Simulation summary

MnTiO4(011) (P21212) (on: anion) was studied in r2SCAN+U, where its adsorption energy of atomic hydrogen on a surface anion equals -1.95 eV.
PbCe2ThGe4O16(1-20) (P1) was studied in r²SCAN, where its adsorption energy of atomic hydrogen on a surface anion equals -2.24 eV.
Within r²SCAN, Cr2ZrO8(010) (Pmn21) (on: anion) is found to have an adsorption energy of atomic hydrogen on a surface anion of -0.80 eV.
The (11-20) surface of Ba2NiTiO6 (R3m) (on: anion) was studied in r²SCAN, where its adsorption energy of atomic hydrogen on a surface anion equals -2.30 eV.
Within r²SCAN, the (100) surface of PbTa7O19 (C2) (on: anion) is found to have an adsorption energy of atomic hydrogen on a surface anion of -2.63 eV.
CuNbO4(100) (P2/c) (on: anion) was studied in r²SCAN, where its adsorption energy of atomic hydrogen on a surface anion equals -1.93 eV.
The (112) surface of CoCrO4 (Cmcm) (on: anion) was studied in r2SCAN+U, where its adsorption energy of atomic hydrogen on a surface anion equals -0.74 eV.
Within r²SCAN, rhombohedral CaUO4(01-12) (on: anion) is found to have an adsorption energy of atomic hydrogen on a surface anion of -0.92 eV.
KMnO4(210) (Pnma) (on: anion) was studied in r2SCAN+U, where its adsorption energy of atomic hydrogen on a surface anion equals -1.33 eV.
The (-112) surface of K2FeGeSi2O9 (P-1) (on: anion) was studied in r2SCAN+U, where its adsorption energy of atomic hydrogen on a surface anion equals -2.87 eV.
ilmenite-type CuVO3(0001) (R-3) (on: anion) was studied in r2SCAN+U, where its adsorption energy of atomic hydrogen on a surface anion equals -0.39 eV.
CuV3O9(100) (C2/c) (on: anion) was studied in r²SCAN, where its adsorption energy of atomic hydrogen on a surface anion equals -2.47 eV.
The (100) surface of Sr3MoO6 (P21/c) (on: anion) was studied in r²SCAN, where its adsorption energy of atomic hydrogen on a surface anion equals -0.94 eV.
Cr8O21(012) (P-1) was studied in r2SCAN+U, where its adsorption energy of atomic hydrogen on a surface anion equals -1.06 eV.
Within r2SCAN+U, Ti4VO8(10-1) (P1) is found to have an adsorption energy of atomic hydrogen on a surface anion of 0.07 eV.
Within r2SCAN+U, Ba3Cr2O8(001) (C2) (on: anion) is found to have an adsorption energy of atomic hydrogen on a surface anion of -0.25 eV.
The (101) surface of KNaUSiO6 (P42/m) (on: anion) was studied in r²SCAN, where its adsorption energy of atomic hydrogen on a surface anion equals -1.72 eV.
Within r2SCAN+U, La4Ni3O9(100) (Cmc21) (on: anion) is found to have an adsorption energy of atomic hydrogen on a surface anion of 0.62 eV.
Within r2SCAN+U, MoO3(11-20) (R3) (on: anion) is found to have an adsorption energy of atomic hydrogen on a surface anion of -1.25 eV.
TiWO5(100) (C2) (on: anion) was studied in r2SCAN+U, where its adsorption energy of atomic hydrogen on a surface anion equals -1.05 eV.
LuBiO4(11-1) (P2/c) (on: anion) was studied in r²SCAN, where its adsorption energy of atomic hydrogen on a surface anion equals -2.34 eV.
The (201) surface of TiO2 (C2/m) (on: anion) was studied in r2SCAN+U, where its adsorption energy of atomic hydrogen on a surface anion equals -0.28 eV.
Within r²SCAN, ordered spinel Li2MgMn3O8(100) (on: anion) is found to have an adsorption energy of atomic hydrogen on a surface anion of -1.44 eV.
CmZrO4(110) (Fd-3m) (on: anion) was studied in r²SCAN, where its adsorption energy of atomic hydrogen on a surface anion equals -1.22 eV.